Simulation summary

Crystal  Space group  System  Method  Remark  Result  observed
hcp gold  -  +0.8% isotropic strain within the (11-20) plane  PBE+D3  -  average electron speed at the Fermi level 12.41 10⁵ m/s; mean in-plane normal stress in the tension-positive convention 0.023 GPa  -
NbP (niobium monophosphide)  P63/mmc  initially NiAs-type  AM05  doubtful  average electron speed at the Fermi level 3.105 10⁵ m/s  -
L12 MnPt3  Pm-3m  -  GGA-PBEsol  doubtful  average electron speed at the Fermi level 3.845 10⁵ m/s  -
BiSb (bismuth antimonide)  Fm-3m  -  GGA-PBEsol  -  average electron speed at the Fermi level 7.343 10⁵ m/s; ΔE (vs. P2/m phase) 17.32 meV per atom  -
AuCu3-type Bi3La  -  -  r²SCAN+D3(BJ)  doubtful  average electron speed at the Fermi level 8.717 10⁵ m/s  -
intermetallic MgPb3  Pm-3m  lattice fixed to that of MgIn3  GGA-PBEsol  doubtful  average electron speed at the Fermi level 7.941 10⁵ m/s  -
MnNi  R-3m  on the lattice of MoNi  GGA-PBE  -  average electron speed at the Fermi level 2.753 10⁵ m/s; spin polarisation of the electronic states near the Fermi level -29.46 %; largest local spin magnetic moment μ_spin 3.145 μ_B  -
intermetallic NiAg  Pm-3m  -  LDA  -  average electron speed at the Fermi level 2.311 10⁵ m/s; largest local spin magnetic moment μ_spin 0.146 μ_B  -
Nb2PtCu  P4/mmm  -  r²SCAN+SOC  doubtful  average electron speed at the Fermi level 3.218 10⁵ m/s  -
Fe2OS  P-6m2  at 10 GPa  r²SCAN  doubtful  average electron speed at the Fermi level 3.086 10⁵ m/s  -
ZrS2  Fm-3m  -  LDA  -  average electron speed at the Fermi level 3.429 10⁵ m/s  -
MnTe (manganese monotelluride)  P63/mmc  -  GGA-PBEsol  -  average electron speed at the Fermi level 3.341 10⁵ m/s; largest local spin magnetic moment μ_spin 3.744 μ_B  ordered moment = 5 μB (NiAs type, for Mn)
simple cubic elemental antimony  -  -  WC  -  average electron speed at the Fermi level 15.73 10⁵ m/s  -
L12 Pd3Sn  Pm-3m  on the lattice of Pd3Ga  GGA-PBE  -  average electron speed at the Fermi level 2.705 10⁵ m/s  -
Li2ScTa  Pmm2  +1.5% uniaxial strain along [100], other dimensions held  vdW-DF2  -  average electron speed at the Fermi level 2.773 10⁵ m/s; strain energy E_s 2.060 meV per atom; uniaxial stress σ (positive in tension) 1.710 GPa  -
intermetallic RuCoPdNi  Pmmm  +3% isotropic strain within the (001) plane  r²SCAN  doubtful  average electron speed at the Fermi level 4.759 10⁵ m/s  -